First-principles data

Pb2ZrTiO6 (R3m) / PBEsol / formation energy -2.5 eV atom⁻¹
Sr2RuTiO6 (P4/mmm) / MACE-MPA-0 (machine-learned potential) / formation energy -2.6 eV atom⁻¹
ScRuB (P-62m) / PBE (remark: doubtful: it includes the strain energy of another functional's geometry) / formation energy -0.5 eV atom⁻¹
Zr3O (P6322) / r2SCAN (remark: doubtful: it includes the strain energy of another functional's geometry) / formation energy -1.5 eV atom⁻¹
BiGa2AlP4 (Pm) / PET-OMat-S (machine-learned potential) / formation energy -0.2 eV atom⁻¹
LiCuCl2 (P4/mmm) / PET-MAD-S 1.6 (machine-learned potential) / formation energy -1.3 eV atom⁻¹
Sr2NbSnO6 (Fm-3m) / MACE-MPA-0 (machine-learned potential) / formation energy -2.6 eV atom⁻¹
Ni4SeTe3 (P-3m1), P-3m1 order with 50% unlike pairs / PBE / formation energy -0.2 eV atom⁻¹
MoCoNi (P3m1) / PBEsol / formation energy 0.2 eV atom⁻¹
Ca2Sb (I4/mmm) / vdW-DF2 / formation energy -0.9 eV atom⁻¹
Cd3Zn3P4 (P-42m) / PBE / formation energy 0.1 eV atom⁻¹
SrAl2B2O7 (R32) / PBE (remark: doubtful: it includes the strain energy of another functional's geometry) / formation energy -2.8 eV atom⁻¹
LaAgPbSb (P4/nmm) / PET-OMAD-S (machine-learned potential) / formation energy -0.5 eV atom⁻¹
HfPdTe4 (P2/m) / rev-vdW-DF2 / formation energy -0.6 eV atom⁻¹
LaScIn2O6 (R32) / PBEsol / formation energy -2.4 eV atom⁻¹
Si2GeN4 (P21/m) / r2SCAN+D3(BJ) (remark: doubtful: it includes the strain energy of another functional's geometry) / formation energy -1.0 eV atom⁻¹
Pt2SSe3 (P-3m1), P-3m1 order with 12% unlike pairs / PBE (remark: doubtful: it includes the strain energy of another functional's geometry) / formation energy -0.3 eV atom⁻¹
Hf3Si3N8 (P-6) / r2SCAN (remark: doubtful: it includes the strain energy of another functional's geometry) / formation energy -1.3 eV atom⁻¹
Bi8S9 (R-3m) / rev-vdW-DF2 / formation energy -0.4 eV atom⁻¹
Pb2SbTaO6 (Amm2) / SevenNet-0 (machine-learned potential) / formation energy -1.7 eV atom⁻¹
InAg3O2 (Pmma) / r2SCAN / formation energy -0.2 eV atom⁻¹
Ge6SiC3 (R3m) / LAK (remark: doubtful: it includes the strain energy of another functional's geometry) / formation energy 0.5 eV atom⁻¹
La2CdTe4 (I-42d) / PET-MAD-S 1.6 (machine-learned potential) / formation energy -1.4 eV atom⁻¹
K2PbO3 (Cmcm) / r2SCAN / formation energy -1.4 eV atom⁻¹